{"compound": "CoY2Zn", "space_group": "Fm-3m", "method": "r2SCAN+rVV10", "density of states within about 0.4 eV of the Fermi level [states/eV per atom]": 0.670}